[rev-vdW-DF2 on r2SCAN+rVV10 geometries] borosilicate glass with four B to 15 Si (modelled as Si30B8O72), one triplet O2 molecule, at one cell's bottleneck, in a ring of 6 Si, 2 B and 8 O atoms, centred 2.21 Å from the nearest atom of the undisturbed glass, closest contact O to O 2.47 Å (remark: not checked against measurements; the glass is a bond-switching model; the search can miss sites where the gas takes an electron or reacts): overall permeation barrier along the optimal minimum-energy path (MEP) through the glass, referenced to the isolated gas species = 0.58 eV, diffusion barrier (highest point on the lowest-barrier path through the glass, relative to the lowest-energy site) = 0.83 eV
[rev-vdW-DF2] clean Ir(111) single-crystal surface, ordered monolayer of the carboxylic acid C12H22O2 (R-COOH → RCOO* + ½ H2, R = undec-10-enyl), packing density 3.93 molecules/nm², 1 per supercell: number of gauche dihedrals in the tail chains = 0 per cell, average number of bonds to the surface = 2 per molecule, mean molecule–substrate oxygen–iridium bond distance = 2.12 Å
[r2SCAN+rVV10//rev-vdW-DF2] conversion of adsorbed HCOOH to adsorbed HCOO plus adsorbed hydrogen on Ru(0001) covered beforehand by 0.6 p-cymene per nm², 1.59 nm² cell, cymene: p-cymene (remark: the same calculation in rev-vdW-DF2 missed its lab check on clean surfaces' barriers): energy barrier for the surface reaction from the adsorbed initial state = 0.26 eV, reverse activation energy relative to the separately adsorbed products = 1.49 eV
[HSE06 ΔSCF on r2SCAN+rVV10 geometries] pristine AlN(10-10), C atom (bonded to 3 H and C; C-C 1.52 Å) of intact adsorbed SiH3(NiPr2), adsorbed at an areal density of 1.08/nm² (remark: not checked against measurements; at best metastable, as a reacted form is lower): C 1s core-level shift with respect to C bound to 3 H and another C in gaseous SiH3(NiPr2) = -0.21 eV